Calculated properties

## product-complex minimum on the gas-phase potential energy surface for the protolysis GaClF<sub>2</sub> + HCl → GaCl<sub>2</sub>F + HF, singlet
ωB97X-D3(BJ) results
Ga-F bond length (bond that breaks during the reaction): 2.18 Å
Mayer bond order for the gallium–fluorine bond that undergoes cleavage in the reaction: 0.26
H-Cl bond length (bond that breaks during the reaction): 2.58 Å
Mayer bond order for the hydrogen–chlorine bond that undergoes cleavage in the reaction: 0.04
r_Ga–Cl (bond formed during the reaction): 2.14 Å
Mayer bond order of the Ga–Cl bond formed in the reaction: 1.07